crystal  space group  method  birefringence Δn at 193 nm from the HSE06 band structure (for a photon energy below the direct gap)  sub-direct-gap refractive index at 193 nm calculated with the HSE06 hybrid functional
ScF3  Pm-3m  HSE06 with independent particles, at 193 nm  0.000  1.50